- ordered Cd0.75Zn0.25S (P-43m), point defect In_Cd, substitution level 1/12: PBE+D3(BJ) (remark: doubtful: it includes the strain energy of another functional's geometry) substitution energy E_sub 1.05 eV
- AsSbSe2Te (R3m): HSE06@PBE (remark: doubtful) computed Eg 0.54 eV
- ordered Ge0.5Si0.5O2(100) (Cmmm), 12.3 Å thick film: DFT (PBE) electron affinity 5.42 eV
- NbMoS4 (Cm), freestanding sheet, 1 monolayer: PBE+D3(BJ) D(E) averaged from about 0.2 eV below to about 0.2 eV above EF 0.487 states/eV per atom
- MnS (I-4m2): DFT (PBE) max. atomic spin moment ms 3.839 μB [expt.: MnS (α, Fm-3m): ordered moment 5 μB (for Mn, 4.2 K)]
- GeSe2(110) (I-42d), 6.4 Å thick film: DFT (LDA) (remark: doubtful: it includes the strain energy of another functional's geometry) specific surface energy 0.56 J/m^2
- Hf4Nb2CN5 (P-3m1): DFT (PBEsol) D(E) averaged from about 0.4 eV below to about 0.4 eV above EF 0.242 states/eV per atom
- Al5P3As2 (Imm2), (100) surface, 3.9 Å film: DFT (r2SCAN) (remark: doubtful: it includes the strain energy of another functional's geometry) specific surface energy 0.76 J/m^2
- layered hexagonal AlN(11-20), 8.3 Å thick film: DFT (PBE) specific surface energy 1.99 J/m^2
- ordered Ge0.25Si0.75O2 (P-4), point defect N_O (next to 2 Si), substitution level 1/16: DFT (PBEsol) net spin magnetization integrated over the cell 1 μB, max. atomic spin moment ms 0.519 μB
- NbWMo2(010) (Cmm2), 9.1 Å thick film: DFT (PBE) D(E) averaged from about 0.2 eV below to about 0.2 eV above EF 0.811 states/eV per atom
- PbTiO3 (Cmm2), +1% biaxial strain in the (110) plane: DFT (PBE) a-axis lattice constant 5.415 Å, length of lattice vector b 5.481 Å, cell parameter along the c axis 4.802 Å
- ordered Mg0.5Cd0.5S (R3m): DFT (r2SCAN) a-axis lattice constant 4.080 Å, cell parameter along the c axis 19.96 Å, crystal density 3.476 g/cc, ⟨dNN⟩ 2.471 Å, shortest interatomic distance d_min 2.442 Å
- Ga2SeS (P-6m2), Sn substituting for Ga (next to 1 Ga and 3 Se), 1 in 16: HSE03 computed largest spacing between adjacent energy levels near the Fermi level 1.263 eV, computed gap between the highest occupied and lowest unoccupied levels 0.000 eV
- Ga2O3 (P-1), point defect v_O (q = 0) (site 1 of 3), supercell of 30 atoms: DFT (PBE) average outward breathing displacement of the defect's nearest neighbours -0.089 Å, displacement d_max of the most displaced host atom 0.247 Å
- Fe2CoAu (Pmmm): DFT (PBE) frequency of the lowest Γ-point optical mode (negative values denote imaginary frequencies) 110.2 cm-1